Computed values

1. Ir(111), with a quarter layer of O in fcc hollows (2×2), N atom (bonded to H and 2 C, and to Ir of the surface) of intact adsorbed HNMe2, coverage 0.98 per nm²: RPBE ΔSCF on r²SCAN+rVV10 geometries (remark: its lab check passed, but had no case like this) N 1s XPS peak position on a Fermi-referenced binding-energy scale calibrated with one measured line 399.90 eV
2. a Si dangling bond (backed by three N) near the interface of Si3N4 on the polar faces of GaN, 5.1 Å into the amorphous Si3N4 from interface 2, the N face, (000-1), of GaN against Si3N4, total charge 0, reaction: Si• + HF → Si-F + H: HISS (remark: one path at one site in one model; a higher saddle may be missing; more than one step, with one saddle converged; not checked against measurements) relative energy of the transition state (zero: separated neutral dangling bond and HF gas molecule) 0.23 eV